{"compound": "HfO2", "space_group": "Pca21, orthorhombic", "system": "titanium–zirconium defect pair (Ti_Hf–Zr_Hf), charge -1, spin 1/2, about C1 symmetry, nucleus: Ti with 7 O at 2.03 to 2.39 Å, part of the defect and with the most spin", "method": "DFT-HSE06", "remark": "transition-metal guests' couplings missed their lab check; the electron may be partly the host's own; the orbital term is left out, and may be large", "⁴⁷Ti anisotropic hyperfine coupling b (A∥ = a + 2b) [MHz]": 17.8}
{"compound": "monoclinic ZrO2", "system": "fluorine–titanium defect pair (F_O–Ti_Zr), charge 0, spin 1/2, on the O site with 3 Zr at a mean 2.09 Å, about C1 symmetry, nucleus: Ti with 6 O at 2.03 to 2.27 Å and 1 F at 2.14 Å, part of the defect and with the most spin", "method": "DFT-HSE06", "remark": "transition-metal guests' couplings missed their lab check; the orbital term is left out, and may be large", "⁴⁷Ti anisotropic hyperfine coupling b (A∥ = a + 2b) [MHz]": 17.7}
{"compound": "wurtzite AlN", "system": "titanium–zirconium defect pair (Ti_Al–Zr_Al), charge +1, spin 1/2, about Cs symmetry, nucleus: Ti with 4 N at 1.94 to 2.07 Å, part of the defect and with the most spin", "method": "PBEsol on HSE06 geometries", "remark": "transition-metal guests' couplings missed their lab check; the orbital term is left out, and may be large", "⁴⁷Ti anisotropic hyperfine coupling b (A∥ = a + 2b) [MHz]": 11.3}